Simulation summary

Compound	Symmetry	Case	Theory	Lowest optical phonon at the zone centre (negative if imaginary) [cm⁻¹]
CuLi<sub>2</sub>Sb	F-43m, No. 216	ε<sub>biax</sub> = +2% in the (001) plane	WC	131.8
Al<sub>4</sub>TeSe<sub>2</sub>S	P3m1, No. 156	-	PBE+D3(BJ)	21.81
BiSnSbTe<sub>4</sub>	-	two-dimensional structure	PBEsol	28.48
Ta<sub>2</sub>Mg<sub>4</sub>S<sub>9</sub>	P-3c1, No. 165	-	PBEsol	35.28
Mn4GaAlC2	P-6m2	-	MACE-MPA-0 (machine-learned potential)	73.00
BiSBr	-	two-dimensional structure	r2SCAN	-37.70
Hf2N	P42/mnm	+1.2% biaxial strain in the (001) plane	SevenNet-l3i5 (machine-learned potential)	33.37
W2Se3S	-	sheet, -2% biaxial strain in its plane	PBE	102.7
Ti<sub>3</sub>ZrSi<sub>4</sub>	Pmm2, No. 25	-	PET-OMAD-S (machine-learned potential)	63.18
Ti<sub>2</sub>HfPb<sub>3</sub>O<sub>9</sub>	Cmmm, No. 65	-	MACE-MPA-0 (machine-learned potential)	-180.1
Al<sub>2</sub>GaInP<sub>4</sub>	P3m1, No. 156	-	MACE-MPA-0 (machine-learned potential)	55.61
MoSeTe	P-6m2, No. 187	[11-20], [0001] shear strain component = +1.5%	r2SCAN+rVV10	23.88
NbZr<sub>2</sub>HfO<sub>8</sub>	P-4m2, No. 115	-	PET-OMat-S (machine-learned potential)	14.43
WNbTaC<sub>3</sub>	Imm2, No. 44	-	MACE-MPA-0 (machine-learned potential)	-42.82
Li2TaAsO6	R3	-	MACE-MPA-0 (machine-learned potential)	173.0
rock-salt SiC	Fm-3m, No. 225	+1.2% uniaxial strain parallel to [111]	PET-OMat-S (machine-learned potential)	399.6